Simulation summary

Q: What does a fit to the RPA's screening (on r²SCAN's bands) give for CsTl3F4 in Pm?
A: The screening wavenumber is 1.22 Å⁻¹.

Task: estimate the a fit to the RPA's screening (on r²SCAN's bands) result for LiAg2SbS4 in I-4.
Answer: screening wavenumber 1.22 Å⁻¹

Q: What does a fit to the RPA's screening (on r²SCAN's bands) give for YIn3Se6 in R3?
A: The screening wavenumber is 1.21 Å⁻¹.

Q: What does a fit to the RPA's screening (on r²SCAN's bands) give for Li7CuGa8Te16 in P-4?
A: The screening wavenumber is 1.11 Å⁻¹.